Computed values

| Compound | Symmetry | expt. | Functional | Debye temperature from elastic constants [K] |
|---|---|---|---|---|
| Zr₂HfN₃ | P3̄m1 | - | PET-OMat-S (machine-learned potential) | 561.9 |
| LiPO₂ | R3̄m | - | DFT (PBE) | 664.3 |
| Co | Fm-3m | Debye temperature 410 K (cubic) | DFT (PBE) | 497.0 |
| In2GaAlS6 | P-6m2 | - | r2SCAN meta-GGA | 341.9 |
| Cs₂FBr | P4/mbm | - | vdW-DF-C09 | 153.8 |
| ZnCuO₂ | P3m1 | - | revPBE | 316.4 |
| Li₄GeCS₆ | Cm | - | DFT (PBE) | 273.5 |
| chalcopyrite MgGeAs₂ | - | - | DFT (PBEsol) | 279.9 |
| AlGaIn₄Sb₆ | Pm | - | PET-OMat-S (machine-learned potential) | 195.9 |
| PtMnAs | F4̄3m | - | DFT (PBEsol) | 174.3 |
| AlIn₂PSb₂ | I4̄m2 | - | DFT (PBEsol) | 247.3 |
| Al₂YInN₄ | P4̄2m | - | DFT (PBEsol) | 472.3 |